Formula	System	Theory	Remark	Core-level C 1s binding energy (from the vacuum level of the adsorbate-free surface, calibrated to one measured line) [eV]
hydroxylated (-111) surface of monoclinic HfO2 with 2.3 terminal and 2.3 bridging OH groups per nm²	C atom (bonded to 3 H and C; one of 6 alike) of intact adsorbed Mo(NtBu)2(NMe2)2, coverage 0.57 per nm²	HSE06 ΔSCF on r2SCAN+rVV10 geometries	its lab check passed, but had no case like this	289.84
β-Si3N4(0001) (6.0 NH2/nm², 6.0 NH/nm²)	C atom (in a molecule with no bond to the surface; bonded to N and 3 C) of intact adsorbed Ta(NtBu)(NEt2)3, coverage 0.67 per nm²	r2SCAN ΔSCF on r2SCAN+rVV10 geometries	its lab check passed, but had no case like this	290.08
low-cristobalite SiO2 (101) facet carrying trimethylsilyloxy groups at 2.4/nm² and OH at 2.4/nm²	C atom (in a molecule with no bond to the surface; bonded to 2 C and Si) of intact adsorbed SiPh(OMe)3, coverage 0.61 per nm²	HSE06 ΔSCF on r2SCAN+rVV10 geometries	its lab check passed, but had no case like this; one of several forms of this termination	289.46